Ge–N bond cleavage in Ge(OH)3-NHGe(OH)3 (a cluster model of an oxidized germanium nitride surface) by HF in aqueous solution, 3 extra explicit H2O, [etchant] = 1 M, associative pathway by ωB97M-V/SMD//B3LYP-D4 (remark: this method missed its lab check) => contribution of the gas-phase electronic energy to Δ‡G at T = 25 °C -66.1 kJ mol⁻¹, continuum solvation term of the activation Gibbs energy ΔG‡ at 25 °C 21.8 kJ mol⁻¹, ZPE contribution to ΔG‡ at 25 °C 10.6 kJ mol⁻¹, finite-temperature enthalpy correction to the Gibbs free energy barrier (without ZPVE) at 25 °C -4.8 kJ mol⁻¹, −TΔ‡S (25 °C) 63.7 kJ mol⁻¹
Ge–Ge bond rupture on HF2⁻ attack in aqueous medium (germanium represented by the cluster GeH2(GeH3)–GeH3), direct reaction in 1 M etchant without forming an adduct, 3 extra explicit solvent waters by ωB97M-V/SMD//B3LYP-D4 (remark: this method missed its lab check; a lower path may exist; ωB97M-V's barriers for Ge and SiGe are far above those from measured etch rates) => contribution of the gas-phase electronic energy to Δ‡G at T = 25 °C 55.6 kJ mol⁻¹, continuum solvation term of the activation Gibbs energy ΔG‡ at 25 °C 46.6 kJ mol⁻¹, ZPE contribution to ΔG‡ at 25 °C -0.7 kJ mol⁻¹, finite-temperature enthalpy correction to the Gibbs free energy barrier (without ZPVE) at 25 °C 7.4 kJ mol⁻¹, −TΔ‡S (25 °C) 36.9 kJ mol⁻¹